DFT results

HSE06 gives Mo₂Ni (space group No. 140) (ε_biax = +1.6% in the (001) plane) a theoretical bandgap energy of 0.00 eV.
r²SCAN predicts that LiAuF₂ (space group No. 166) has a theoretical direct band gap of 2.939 eV.
LDA predicts that C₁₄H₈Se₂ (space group No. 14) (remark: doubtful) has a directionally averaged hole effective mass (harmonic mean) of 3.408 m_0.
r²SCAN predicts that Ca₂Pt₂In (space group No. 71) has a mass density of 8.621 g/cm3, a mean distance to the closest neighbouring atom of 2.844 Å, a unit-cell edge length a of 4.439 Å, a b-axis lattice constant of 5.840 Å, a unit cell dimension c of 8.694 Å and an average distance from the In site to its 4 nearest neighbors of 2.720 Å.
PBEsol predicts that CrCo₅ (space group No. 123) has a density of states within about 0.2 eV of the Fermi energy of 1.340 states/eV per atom, a spin polarization near EF of -34.52 % and a largest atomic spin magnetic moment of 1.592 μ_B.
PBEsol predicts that Sr₄Au₂O (space group No. 11) has a theoretical bandgap energy of 0.00 eV.
r2SCAN+rVV10 gives PbSnZnSe₃ (space group No. 107) (at 3 gigapascals) an atomic volume of 24.2 Å³/atom.
rev-vdW-DF2 predicts that VSnPtSe₆ (space group No. 156) has an enthalpy of formation of -0.42 eV atom⁻¹.
HSE06 gives CuZn₅Ga₄ (space group No. 166) a theoretical bandgap energy of 0.00 eV.
HSE06 gives Ag₂HgSiS₃Te (space group No. 8) (+2% (010) biaxial strain, out-of-plane dimension fixed) a theoretical direct band gap of 1.295 eV, a total energy per atom referenced to zero strain of 6.530 meV/atom and a mean biaxial stress (tension positive) of 2.155 GPa.
HISS gives Ca₃Ni₇SiGe (space group No. 166) (R3̄m-ordered, unlike-pair fraction 0%) a density of states within about 0.4 eV of the Fermi energy of 0.334 states/eV per atom.
GFN1-xTB (tight binding) predicts that SiC (space group P3m1) (+1% biaxial strain in the (11-20) plane) (remark: doubtful) has an electron effective mass m* of 0.61 m_0. When unstrained SiC (α, P63mc) is measured, the electron mass is 0.6 m_e (averaged effective mass).
WC predicts that RbSbTe₂ (space group No. 160) (remark: doubtful: it includes the strain energy of another functional's geometry) has an enthalpy of formation of -0.49 eV atom⁻¹.
PBEsol gives Cd₄ZnHgSe₅Te (space group No. 8) ([001] axis strained uniaxially by +1.5%) a total energy per atom referenced to zero strain of 0.729 meV/atom and a uniaxial stress (+ tensile, − compressive) of 0.599 GPa.
TPSS gives TaZrCN (space group R-3m) a density of states within about 0.2 eV of the Fermi energy of 0.292 states/eV per atom.
LDA (VWN) gives Na₂LiVH₆ (space group No. 225) a net magnetic moment μ of 0.20 Bohr magnetons per atom.